First-principles data

DFT-PBEsol predicts that a sheet of Bi2STeI2 (remark: doubtful) has an ionization energy of 6.08 eV.

DFT (r2SCAN) predicts that a neutral missing selenium atom (next to 1 Cu, 1 Hf and 2 In) in HfInCuSe4 (No. 74) (supercell of 28 atoms) has a theoretical gap between filled and empty levels of 0.150 eV.

DFT (r2SCAN) gives neutral hafnium on the iron site in FeHfScMg (No. 99) (supercell of 32 atoms) a mean outward shift of the defect site's first shell of neighbours of 0.168 Å and a largest shift of a host atom of 0.170 Å.

DFT (r2SCAN) gives a (11-20) slab of HgCd4Se5 (No. 160) (8.6 Å thick film) a theoretical band gap of 1.52 eV.

rSCAN predicts that BiMg4SbP2O12 (No. 38) has a theoretical band gap of 3.93 eV.

N12 gives a neutral missing niobium atom in WNbSi3C5 (No. 156) (supercell of 40 atoms) a density of states within about 0.4 eV of the Fermi level of 0.262 states/eV per atom.

PET-OMat-S (machine-learned potential) predicts that Mo substituting for W in WZn6 (Fm-3m) (1 in 4) has a substitution energy of -0.48 eV.

DFT (r2SCAN) gives the (11-20) surface of HgZn4S2Te3 (R3m) (6.2 Å film) an ionization energy of 5.63 eV.

DFT (r2SCAN) gives a (110) slab of Pt4Mo (No. 139) (5.8 Å thick film) a density of states within about 0.2 eV of the Fermi level of 1.278 states/eV per atom.

r2SCAN+rVV10 gives Sn2Ni (No. 225) (remark: doubtful) a density of states within about 0.4 eV of the Fermi level of 0.328 states/eV per atom.

DFT (LDA) predicts that Mn2RhVSe8 (No. 2) has a net magnetic moment of 0.53 μB/atom.

TM gives the (100) surface of IrCuZnGa (I-4m2) (3.8 Å film) a density of states within about 0.2 eV of the Fermi level of 0.380 states/eV per atom.

hybrid DFT (HSE06) predicts that a (110) slab of Y2SrTe4 (No. 63) (8.3 Å thick film) has a mean distance to the nearest neighbour of 2.980 Å, a distance between the film's outermost nuclei of 8.642 Å and a shortest distance between two atoms of 2.858 Å.

DFT (r2SCAN) predicts that a (100) slab of MoTa (No. 12) (4.0 Å thick film) has a surface energy of 3.11 J/m2.

DFT-PBEsol predicts that a (110) slab of AlNi2V (No. 123) (9.3 Å thick film) has a theoretical band gap of 0.00 eV. When bulk AlNi2V (Heusler, Fm-3m) is measured, the band gap is 0 eV (a metal, no gap).

DFT (LDA) predicts that Mg3V2O8 (magnesium orthovanadate) (No. 64) (remark: doubtful: it includes the strain energy of another functional's geometry) has a formation energy of -2.79 eV/atom.

optB88-vdW predicts that a (100) slab of Zn2Hg3Te5 (No. 5) (20.0 Å thick film) has an ionization energy of 5.33 eV.

DFT (r2SCAN) predicts that the (100) surface of PrCuSb2 (P4/nmm) (4.3 Å film) (remark: doubtful: it includes the strain energy of another functional's geometry) has a surface energy of 0.66 J/m2.

DFT (r2SCAN) gives Mo3TiS4Se4 (No. 156) a density of states within about 0.4 eV of the Fermi level of 0.130 states/eV per atom.

hybrid DFT (HSE06) predicts that a (10-10) slab of SrRa2Po3 (No. 164) (13.1 Å thick film) (remark: doubtful: the cell's symmetry or starting geometry may have kept it from a lower structure) has a theoretical smallest direct gap of 1.157 eV.

PET-MAD-S 1.6 (machine-learned potential) predicts that a (100) slab of Zr2Si (dizirconium silicide) (No. 139) (5.8 Å thick film) has a surface energy of 1.84 J/m2.

rVV10 predicts that Sn3HfS5Se3 (No. 6) (remark: doubtful: the gap is so narrow that the bands may be inverted) has a mean electron effective mass of 0.47 m_e.

rVV10 gives TeAsCl (No. 156) a volume of 27.5 Å³/atom.

DFT (LDA) gives a (100) slab of CuCo7 (No. 44) (3.7 Å thick film) a work function of 4.27 eV.

DFT-PBEsol gives neutral calcium on the platinum site (12-fold site) in Pt5CaSb (No. 2) (supercell of 42 atoms) a density of states within about 0.4 eV of the Fermi level of 0.516 states/eV per atom.

hybrid DFT (HSE06) predicts that a (100) slab of CrCuBaAs2 (No. 119) (4.1 Å thick film) (remark: doubtful) has a theoretical band gap of 0.46 eV.

DFT (r2SCAN) predicts that a neutral missing phosphorus atom (site 2 of 3) in In5P3AsSb (No. 8) (30-atom supercell, referenced to the pure elements) has a formation energy of 2.64 eV.

optB88-vdW gives neutral palladium on the tin site (5-fold site) in Sn3Pd4ScBa2 (No. 115) (30-atom supercell, referenced to the pure elements) (remark: doubtful: it includes the strain energy of another functional's geometry) a formation energy of 0.76 eV.

DFT (r2SCAN) gives Mo13Nb3 (No. 221) (remark: doubtful) a density of states within about 0.4 eV of the Fermi level of 0.456 states/eV per atom.

DFT (r2SCAN) predicts that the (110) surface of MgSc2In (Pmmm) (7.7 Å film) has a surface energy of 1.15 J/m2.

r2SCAN+SOC gives neutral lanthanum on the gallium site (9-fold site) in Ga4Pt6La (No. 187) (supercell of 33 atoms) a density of states within about 0.4 eV of the Fermi level of 0.363 states/eV per atom.

MACE-MPA-0 (machine-learned potential) predicts that palladium-site platinum (next to 1 Bi, 7 Pd and 3 Se) in BiPd4Se (No. 12) (1 in every 16 substituted) has a substitution energy of 0.36 eV.